Computed values

With DD-r2SCAN, we obtain for C on O's site next to C on O's site in alpha-quartz SiO2 (P3221) (in its lowest form at each charge) (remark: depends on the cell's size; not checked against measurements) a pressure coefficient of the transition level's height above the valence band (0/-1) of 43 meV/GPa and a pressure coefficient of the transition level's depth below the conduction band (0/-1) of 86 meV/GPa.
With hybrid DFT (HSE06), we obtain for a defect pair of a gallium atom occupying an indium lattice site and a molybdenum atom occupying an indium lattice site (GaIn–MoIn) in bixbyite In2O3 (most stable geometry for each charge state) (remark: an unsure charge correction; its two charges lie on unlike sites or axes; not checked against measurements) a pressure coefficient of the transition level's height above the valence band (+3/+2) of -29 meV/GPa and a pressure coefficient of the transition level's depth below the conduction band (+3/+2) of 66 meV/GPa.